Calculated properties

Mo in place of Al at the Al3Sc(111) / TaN(0001) (WC-type, N-terminated) coincidence interface, area per solute 0.87 nm², supercell with 1:4 surface cells, rotation angle 0°, in-plane strains in TaN of -1.6% and -1.6%
functional: DFT-r2SCAN
remark: not checked against measurements; an idealized interface, with no sites tried inside the TaN; a lower, rearranged form isn't counted; the conductor would break within itself first; the fracture surfaces are metastable
EFS^seg, bulk Al3Sc substitutional site to Al3Sc fracture surface (negative if bound): 0.11 eV

zinc oxide, In at the Zn position complexed with a missing O atom, N↑ − N↓ equivalent to 0 μB at q = +3 and 1 μB at q = +2, higher-lying local minimum at q = +2
functional: DD-r²SCAN + one-dimensional multiphonon theory with HSE06 coupling
remark: one charge is never the lowest (negative U); the pair isn't bound at some charges; one vibration describes it poorly; from an extrapolated curve; such values missed their lab check badly, and real capture can be far faster
electron capture cross section by direct multiphonon emission at 300 K for the defect in charge state +3: 4.8e-14 cm²

splitting of surface-bound SiH3CH3 into adsorbed SiH2CH3 and one hydrogen adatom on the silicon-terminated (10-12) face of NbSi2 precovered with 5.2 iodine atoms per square nanometer, A = 1.53 nm²
functional: optB88-vdW//rev-vdW-DF2
remark: the same calculation in rev-vdW-DF2 missed its lab check on clean surfaces' barriers; the layer rearranges into a higher form than its reference, and a lower one may exist; the surface itself rearranges
reverse Ea relative to isolated adsorbed products: 0.49 eV

MoSSe/BP bilayer (MoSSe as S-Mo-Se from the bottom, BP uppermost) in AbA Ca stacking, stacking sequence read from the bottom up, capital letters denote anions, lattice-matched by strain
functional: rev-vdW-DF2
remark: not checked against measurements; sensitive to the choice of valence shells
stacking energy relative to AbA Bc: 45.46 meV per unit cell
vdW gap d_vdW (atomic plane to atomic plane): 3.649 Å

the gas-phase oxidative addition MoI4 + Si2H6 → Mo(SiH3)2I4
functional: PBE0-D3(BJ) on a saddle from the learned potential OrbMol-v2
remark: not checked against measurements; DFT didn't confirm this saddle
saddle-point electronic energy relative to the reactant asymptote on the singlet PES (step 2 of 2): 76.4 kJ mol⁻¹

Si(111):CH3 (one CH3 bound to each first-layer Si), etch step (*Si)3Si(CH3) + HBr(g) → (*Si)2SiBr(CH3) + *SiH (HBr breaking the Si-Si back bond), in-plane cell area of 1.15 nm²
functional: r²SCAN+rVV10
ΔE_ZPE of adsorption into the pre-reaction state: 0.02 eV
zero-point vibrational energy (ZPVE) contribution to the reaction energy from isolated reactants to product: 0.11 eV

amorphous In-Zn oxide (In:Zn = 2:1), In atom (bonded to 5 O; 3.01 Å from the defect) at an O vacancy (charge 0; the missing O was bonded to 3 In; nearest metals In at 1.7 Å, In at 2.3 Å, In at 2.5 Å, In at 3.0 Å and In at 3.2 Å)
functional: DFT-r2SCAN
remark: not checked against measurements; a learned potential made the glass; the structure isn't a minimum in HSE06; with the core hole its sign may differ
In 1s binding energy shift in the initial-state approximation, relative to the In mean in the pristine film: 0.21 eV
change in the atom's initial-state In 1s binding energy on introducing the defect: 0.18 eV

one H sitting in an O vacancy of amorphous Sn-Zn oxide having Sn:Zn = 2:1, defect charge 0, H bridging two Sn at 1.78 and 2.30 Å, H to nearest O 2.62 Å
functional: DFT-r2SCAN
remark: a learned potential made the glass
Bader net charge on hydrogen: -0.42 e

the reaction CH3CH2OH* → CH3CHOH* + H* on Ir(111) precovered with 2.9 PF3 per nm², 1.03 nm² cell
functional: RPBE//rev-vdW-DF2
intrinsic activation energy of the surface step, from the adsorbed reactant: 0.88 eV
reverse Ea relative to isolated adsorbed products: 0.77 eV
transition-state energy relative to that on the clean surface, both referenced to the gas phase: 0.13 eV

aluminum nitride, Tc at the Al position, spin state with total moment 5 μB for defect charge -1 and 4 μB for defect charge -2
functional: DD-r²SCAN
(1-/2-) double acceptor level above the valence band: 5.82 eV
(1-/2-) double acceptor level below the conduction band: 0.82 eV

freestanding Hf0.5Zr0.5O2 membrane with (001) faces and 6 cation layers, derived from the tetragonal P42/nmc polymorph, indexed with a = 3.6 Å, b = 3.6 Å, c = 5.2 Å, Hf and Zr on alternating planes, each surface with 1 NH in place of O per 26 Å²
functional: r²SCAN+rVV10
remark: not checked against measurements; the bare film is only metastable; it may have no barrier to the lower form; only metastable
ΔE_rxn of the bare slab with NH3, evolving H2O, per O exchanged for NH (negative if exothermic): 1.029 eV

bare hexagonal La2O3(0001), surface O atom (bonded to H and 3 La; 0.5 Å above the adsorbate-free surface's top heavy atom) beside reacted HF (split into F (on La) and H (on O)), coverage 0.83 per nm²
functional: HSE06 ΔSCF on r²SCAN+rVV10 geometries
remark: its lab check passed, but had no case like this; other products may be lower; a little less sure, as it converged slowly
O 1s binding energy (referenced to the vacuum level of the adsorbate-free surface, calibrated to one measured line): 535.88 eV

HfO2/SiO2/Si0.75Ge0.25(001) (channel strained to Si), Si atom (bonded to 1 H at 1.48 Å, 2 Si at 2.32 to 2.33 Å and 1 Ge at 2.38 Å; bonded to the added H; 1.6 Å into the Si0.75Ge0.25 from the Si0.75Ge0.25/SiO2 interface at the channel's upper face) at a Si vacancy with added 2 H (charge -1; spin moment 1 μB; 2.5 Å into the Si0.75Ge0.25 from the Si0.75Ge0.25/SiO2 interface at the channel's upper face) in a stack
functional: PBEsol ΔSCF on HSE06 geometries
remark: atoms' shifts narrowly missed their lab check; one small model of the interface; the alloy is an ordered stand-in; the mean of any spin-split line; the frozen core made Si's shifts 12% too large in test molecules
Si 2p core-level shift relative to the mean binding energy inside defect-free Si0.75Ge0.25: -0.39 eV

wurtzite GaN with Fe on 16.7% of the cation sites, stress-free, one quasi-random Ga40Fe8N48 cell, single domain
functional: r²SCAN+rVV10
remark: this method missed its lab check; an electronic state is unsure
piezoelectric coefficient d33: 3.0 pm/V
piezoelectric coefficient d31: -1.5 pm/V
piezoelectric coefficient d15: -3.0 pm/V
effective d33,f of a film clamped by its substrate, along c: 2.09 pm/V

amorphous Ga-Zn oxide (Ga:Zn = 5:1), O atom (bonded to 3 Ga and 1 Zn; to 3 Ga without the defect; 3.24 Å from the defect) at interstitial H (charge -1; as a hydroxyl; nearest metals Zn at 2.5 Å, Ga at 2.5 Å, Ga at 2.6 Å, Ga at 2.6 Å and Ga at 2.8 Å)
functional: DFT-r2SCAN
remark: not checked against measurements; a learned potential made the glass; metals trap two of the electrons; without the cell's charged background, about 0.2 eV higher per unit of positive charge; with the core hole its sign may differ
O 1s binding energy shift in the initial-state approximation, relative to the O mean in the pristine film: 0.30 eV
change in the atom's initial-state O 1s binding energy on introducing the defect: 0.43 eV

fluorinated monoclinic HfO2(-111) at a coverage of 18.3 F nm⁻², recoil ejection of HfF from the surface, single-trajectory MD, 13.84 eV recoil of the whole HfF group along the outward surface normal, 3 Hf-O and 4 Hf-F bonds to the surface, Hf 1.78 Å below the highest atom, 1.31 nm² cell, 0 K, departing fragment including ligands taken along by the kicked atoms and excluding any that broke off
functional: r²SCAN molecular dynamics
magnetization inside the outgoing fragment's atomic spheres at 15.17 fs: 0.00 Bohr magnetons
magnetization inside the outgoing fragment's atomic spheres at 31.23 fs: 0.00 Bohr magnetons
magnetization inside the outgoing fragment's atomic spheres at 47.73 fs: 0.00 Bohr magnetons
magnetization inside the outgoing fragment's atomic spheres at 64.85 fs: 0.00 Bohr magnetons
magnetization inside the outgoing fragment's atomic spheres at 85.85 fs: 0.00 Bohr magnetons
magnetization inside the outgoing fragment's atomic spheres at 112.85 fs: 0.00 Bohr magnetons

nickel (space group Fm-3m), unsupported nanowire of diameter 0.59 nm with its axis along [100], made, 9 atoms/cell
functional: r²SCAN on rescaled PBEsol geometries
highest atom-resolved magnetic moment: 0.88 Bohr magnetons
lowest site magnetic moment (largest moment taken as positive): 0.85 Bohr magnetons
summed site magnetic moments Σm_i per 9-atom cell: 7.83 Bohr magnetons

Mo(110) with no preadsorbed species, gain peak (mostly the Si-H stretch of SiH bonded to three Mo) in the infrared difference spectrum (after less before, reacting groups only, field normal to the surface, 20 cm-1 line width) of the step SiH4 → SiH3* + H*, simulation cell of 1.1 nm²
functional: r²SCAN+rVV10
remark: not checked against measurements; the product may have lower forms
IR intensity increase ΔI per cell, as one line of the same peak height: 35 km/mol

bare (10-10)-oriented ruthenium surface, ordered monolayer of the phosphonic acid C4H11O3P (R-PO(OH)2 → RPO3H* + ½ H2, R = butyl)
functional: r²SCAN+rVV10 on rev-vdW-DF2 geometries
remark: this kind of calculation missed its lab check
packing density with the lower energy per molecule (3.49 vs. 4.36): 4.36 molecules/nm²

alpha-aluminum oxide, Cl at the O position complexed with Y at the Al position, ground-state structure at each charge state q
functional: DFT-HSE06
remark: not checked against measurements
shift of the defect formation energy on -1.5% hydrostatic volume change, q = +1, Fermi level pinned at the valence band maximum: 558 meV
shift of the defect formation energy on +1.5% hydrostatic volume change, q = +1, Fermi level pinned at the valence band maximum: -546 meV
ΔE_form (-2% biaxial strain, (001) plane, q = +1, EF at VBM): 1521 meV
ΔE_form (+2% biaxial strain, (001) plane, q = +1, EF at VBM): -1229 meV
change in defect formation energy at -1% strain under uniaxial stress along [100] for charge state +1, most favorable orientation, Fermi level at the VBM: 237 meV
change in defect formation energy at +1% strain under uniaxial stress along [100] for charge state +1, most favorable orientation, Fermi level at the VBM: -244 meV

Li interstitial in a-Ru50Zr50, seeded in the largest open-volume sites and relaxed, site-averaged
functional: RPBE on r²SCAN geometries
remark: the same calculation in r2SCAN missed its lab check; a learned potential made the glass; single hops understate the barrier to diffusion
lowest single-hop migration barrier: 0.84 eV

interstitial Pt in a-SiCN:H with 39 at.% H, charge state 0, averaged over cells
functional: PBEsol on r²SCAN geometries
remark: not checked against measurements; the glass is a bond-switching model; a lower path may be missing
Em for migration 10 Å away from the lowest-energy site: 2.67 eV

H interstitial in 1:3:6 (In:Ga:Zn) amorphous In-Ga-Zn oxide, 154-atom supercell, sample 3
functional: HSE06 + transition-state theory with r²SCAN prefactors
remark: a learned potential made the glass; the activation energy is too high, to judge by measurements
log10 of the frequency factor D0 for diffusion in cm²/s, charge +1, 100–400 °C: -1.8

clean GaN(10-10), N atom (bonded to 2 C and Si, and to Ga of the surface) of intact adsorbed SiH3(NiPr2), θ = 1.01 nm⁻²
functional: HSE06 ΔSCF on r²SCAN+rVV10 geometries
remark: its lab check passed, but had no case like this; at best metastable, as a reacted form is lower
N 1s binding energy (referenced to the vacuum level of the adsorbate-free surface, calibrated to one measured line): 404.62 eV
N 1s binding energy shift relative to the substrate peak: 2.84 eV